Simulation summary

rev-vdW-DF2//r²SCAN+rVV10 run on clean InN(0001)-2×2 with In adatoms, neutral Ga atom on In's site, 1.30 nm² cell (remark: r2SCAN+rVV10 missed its lab check; its electronic state is in doubt) finished: segregation energy from the fifth atomic layer to an adatom's place (negative if favourable) = 0.99 eV, segregation energy from the fifth atomic layer to the top atomic layer (a threefold site) (negative if favourable) = 0.02 eV, E_seg (atomic layer 5 → 3, negative if favorable) = 0.02 eV